DFT results

formula & space group & case & method & remark & result \\
\hline
GaAs & F-43m & S substituting for As at the Ga core of the Lomer edge dislocation, Burgers vector 1/2⟨110⟩, line along ⟨110⟩, glide plane (001), core structure: 5/7 ring, one defect per 16.0 Å of line & DFT (r2SCAN) & this method missed its lab check in Si; the clean dislocation would itself be charged; includes the potential of a charged line, which depends on the cell; the crystal between the cell's cores is strongly sheared & binding energy to the dislocation (positive if they attract, charge +1) 1.07 eV \\
homogeneous gas reaction in which W(CO)5 oxidatively adds NH3 to afford WH(NH2)(CO)5 & - & - & PW6B95-D3(BJ)//ωB97X-D3(BJ) & the same calculation in ωB97M-V missed its lab check on transition metals' reaction enthalpies & reaction enthalpy at 298 K 15.6 kJ/mol \\